Computed values

Rb2Zn3S4 [Ibam] was studied in DFT (r2SCAN), where its shear modulus G equals 17.5 GPa, its Young's modulus equals 44.5 GPa, its Poisson's ratio equals 0.27, its density equals 3.81 g/cm^3, its hydrostatic bulk modulus equals 32.4 GPa and its AU equals 0.42. Within r2SCAN+U, Na3FeF6 [P21/c] is found to have a shear modulus G of 27.3 GPa, a Young's modulus of 69.9 GPa, a Poisson's ratio of 0.28, a density of 3.22 g/cm^3, a hydrostatic bulk modulus of 52.4 GPa and an AU of 0.27.